Computed values

PtSe2 in R-3m (at 600 K) was studied in r2SCAN+rVV10, where its median speed (heat carriers along the worst direction) equals 1.1 km/s and its median lifetime (heat carriers along the worst direction) equals 44 ps.
Within r2SCAN+U, Ba2CaCr2O6 in I4/mmm (at 600 K) is found to have a median speed (heat carriers along the best direction) of 2.1 km/s and a median lifetime (heat carriers along the best direction) of 3.7 ps.
BaSrMgSbP in Cmc21 (at 600 K) was studied in r2SCAN+rVV10, where its median speed (heat carriers along the worst direction) equals 1.5 km/s and its median lifetime (heat carriers along the worst direction) equals 11 ps.
MgMnAsO$_6$ in P$\bar{3}$1c (at 300 K) was studied in r2SCAN+U, where its median speed (heat carriers along the worst direction) equals 2.4 km/s and its median lifetime (heat carriers along the worst direction) equals 8.0 ps.
Within r2SCAN, CaFe2O4-type BaLa$_2$O$_4$ (at 300 K) is found to have a median speed (heat carriers along the best direction) of 1.7 km/s and a median lifetime (heat carriers along the best direction) of 2.7 ps.
Ta$_2$Se in P4/nmm (at 600 K) was studied in r2SCAN+rVV10, where its median speed (heat carriers along the best direction) equals 1.6 km/s and its median lifetime (heat carriers along the best direction) equals 6.4 ps.
Within r2SCAN+rVV10, tetragonal TlInSe$_2$ (at 300 K) is found to have a median speed (heat carriers along the best direction) of 1.5 km/s and a median lifetime (heat carriers along the best direction) of 2.1 ps.
Within r2SCAN, Zn$_3$ScAlO$_6$ in R3m (at 300 K) is found to have a median speed (heat carriers along the worst direction) of 2.8 km/s and a median lifetime (heat carriers along the worst direction) of 49 ps.
SnGeTe$_3$ in P$\bar{3}$1m (at 300 K) was studied in r2SCAN+rVV10, where its median speed (heat carriers along the worst direction) equals 0.82 km/s and its median lifetime (heat carriers along the worst direction) equals 27 ps.
Within r2SCAN, TeO3 in P6322 (at 300 K) is found to have a median speed (heat carriers along the best direction) of 3.3 km/s and a median lifetime (heat carriers along the best direction) of 19 ps.
GaTeS$_3$ in P2$_1$/c (at 300 K) was studied in r2SCAN+rVV10, where its median speed (heat carriers along the worst direction) equals 1.1 km/s and its median lifetime (heat carriers along the worst direction) equals 8.1 ps.
Within r2SCAN+U, GeV$_2$O$_6$ in P$\bar{1}$ (at 600 K) is found to have a median speed (heat carriers along the worst direction) of 2.3 km/s and a median lifetime (heat carriers along the worst direction) of 2.7 ps.
VCl3 in P-1 (at 300 K) was studied in r2SCAN+U+rVV10, where its median speed (heat carriers along the worst direction) equals 1.4 km/s and its median lifetime (heat carriers along the worst direction) equals 14 ps.
Within r2SCAN, KLiSi$_2$O$_5$ in P2$_1$ (at 300 K) is found to have a median speed (heat carriers along the best direction) of 2.2 km/s and a median lifetime (heat carriers along the best direction) of 1.5 ps.
Within r2SCAN+rVV10, BaYCuTe$_3$ in Cmcm (at 300 K) is found to have a median speed (heat carriers along the best direction) of 1.4 km/s and a median lifetime (heat carriers along the best direction) of 10 ps.
Within r2SCAN+rVV10, BaGa$_2$Te$_2$S$_2$ in Cccm (at 600 K) is found to have a median speed (heat carriers along the worst direction) of 1.2 km/s and a median lifetime (heat carriers along the worst direction) of 5.1 ps.